DFT results

We ran DFT-PBEsol on the HfTa₂Ge₆(001) surface in C222 (6.8 Å film) and found that its E_surf is 2.12 J/m^2.
We ran DFT-PBEsol on N at the S position in Zn₆SSe₅ in P3m1 (1 in 4) and found that its lattice constant a is 3.911 angstrom, its unit cell dimension c is 19.38 angstrom, its average distance from the dopant site to its 4 nearest neighbors is 1.975 angstrom and its ΔV_atom/V_atom is -2.023 %.
When the (010) surface of LiCo2GaO4 in C2/m (5.7 Å film) is calculated with PBE+U, the DOS within ~0.2 eV of E_F is 0.501 states/eV per atom.
When a neutral In vacancy defect in CdScInO₄ in R3m (28-atom cell, from the pure elements) is calculated with DFT-PBE, the formation energy E_f is 8.11 eV.
When SnGeSTe in R3m is calculated with PET-OMat-S (machine-learned potential), the C44 is 22.74 GPa and the Poisson's ratio ν_H in the Hill approximation is 0.263.
We ran HSE06@PBE on a neutral O vacancy defect (4-fold site) in ZnSiO₃ (zinc metasilicate) in R32 (40-atom cell) and found that its computed largest energy gap near the Fermi level is 4.008 eV and its computed HOMO-LUMO gap is 4.008 eV.
We ran HSE06@PBE on the Mg₂ZnO₃(001) surface in Immm (4.5 Å film) and found that its computed minimum vertical band gap is 2.015 eV.
When Sr₈GaHg₇ in Cmmm (middle pair) is calculated with DFT-PBE, the DOS within ~0.4 eV of E_F is 0.680 states/eV per atom and the pair binding energy (negative = bound) is -0.014 eV.
We ran SevenNet-0+D3(BJ) (machine-learned potential) on CuInS₂ (copper indium disulfide) in Ama2 and found that its modulus of rigidity (Hill average) is 15.50 GPa, its polycrystalline Young's modulus (Hill) is 43.12 GPa, its ω_max(Γ) of the simulation cell is 321.6 1/cm, its Poisson's ratio ν_H in the Hill approximation is 0.391, its longitudinal sound velocity v_l (polycrystalline) is 4.228 km s⁻¹ and its transverse wave speed c_T in a polycrystalline solid is 1.790 km s⁻¹.
We ran PBE+D3(BJ) on the GaAlPSb(112̄0) surface in P3m1 (4.1 Å film) and found that its ionisation energy is 5.44 eV.
We ran HSE06@PBE on the (110) surface of zinc-blende SiGe in F-43m (3.9 Å film, hydrogen-capped) and found that its CBM depth below vacuum is 2.49 eV.
We ran optB88-vdW on HfPt2SeTe5 in P3m1 and found that its DOS within ~0.4 eV of E_F is 0.315 states/eV per atom.
We ran DFT-PBEsol on a two-dimensional structure of PtPdSe₂TeS (remark: doubtful: it includes the strain energy of another functional's geometry) and found that its mixing energy relative to isostructural PtPdSe₂S₂ and PtPdSe₂Te₂ sheets is 6.352 meV per atom.
We ran WC on a neutral P vacancy defect in KNiPS₄ in P4₂/mnm (28-atom cell) and found that its total spin magnetic moment of the cell is 1 Bohr magnetons and its largest local magnetic moment (spin contribution) is 0.535 Bohr magnetons.
When Al₂In₂GaP₃As₂ in Pm is calculated with DFT-PBEsol, the directional harmonic mean hole mass ⟨1/m_h*⟩⁻¹ is 0.212 mₑ and the excess enthalpy over a mechanical mixture of R3m In₄GaP₃As₂ and R3m Al₄GaP₃As₂ is 4.651 meV per atom.
When a neutral Zn vacancy defect in ZnCdTi₂O₆ in R3 (40-atom cell) is calculated with r2SCAN+D3(BJ)-ATM, the total spin magnetic moment of the cell is 2 Bohr magnetons and the largest local magnetic moment (spin contribution) is 0.139 Bohr magnetons.